Task: estimate the PET-OMAD-S (machine-learned potential) result for MgPb3SnSe5 [R3m] (remark: without LO-TO splitting).
Answer: highest phonon wavenumber at q = 0 (without LO–TO splitting) 231 cm-1

Q: What does PBEsol give for CoInSb [F$\bar{4}$3m, no. 216]?
A: The electrical resistivity at 300 K is 17.4 μΩ·cm.